According to r²SCAN, Cs2Zn3S4 (C222) has a density of 4.26 g/cm³, an energy above competing phases of 38 meV/atom and a cohesive energy of 3.09 eV/atom. When Cs2Zn3S4 (Cs2Mn3S4 type, Ibam) is measured, the density is 4.22 g/cm³ (directly measured density).

At the r2SCAN+U level, Na2Cr3Si2O8 (P4) shows a density of 3.49 g/cm³ and an energy above competing phases of 303 meV/atom.

According to r²SCAN, monoclinic KBH4S4 (Cc) has a density of 1.53 g/cm³ and a cohesive energy of 3.33 eV/atom.

At the r2SCAN+rVV10 level, tetragonal Pb2InBr5 (I4/mcm) shows a density of 6.31 g/cm³, an energy above competing phases of 7 meV/atom and a cohesive energy of 3.01 eV/atom.

At the PBE level, tetragonal La4MgMn4I (P4/m) shows a density of 5.91 g/cm³, an energy above competing phases of 350 meV/atom, a cohesive energy of 3.43 eV/atom and a states at Fermi level of 1.12 per eV per atom.

According to r2SCAN+U, BaSrVO4 (P4/nmm) has a density of 5.64 g/cm³ and an energy above competing phases of 20 meV/atom.

At the r²SCAN level, Ca2InN (Cmcm) shows a density of 3.95 g/cm³, an energy above competing phases of -19 meV/atom, a cohesive energy of 3.68 eV/atom and a states at Fermi level of 0.28 per eV per atom. Experiment gives Ca2InN (orthorhombic) a density of 3.915 g/cm³ (single crystal, 160 K, X-ray density from lattice parameters).

At the r²SCAN level, orthorhombic AlOCl (Pca2_1) shows a density of 2.26 g/cm³, an energy above competing phases of 11 meV/atom and a cohesive energy of 5.20 eV/atom. When AlOCl (Pmmn) is measured, the density is 2.6 g/cm³ (powder, X-ray density, X-ray diffraction).